Calculated properties

| Formula | Case | Method | Bond length d(C-F) [angstrom] | C–C bond length [angstrom] | Vertical offset Δz from the highest non-H atom of the pre-adsorption surface [angstrom] |
|---|---|---|---|---|---|
| bare Cu(100) | C atom (bonded to 3 F and C; one of 2 alike) of intact adsorbed hexafluoroacetylacetone (enol), coverage 0.99 per nm² | r²SCAN+rVV10 | 1.35 | 1.51 | 2.9 |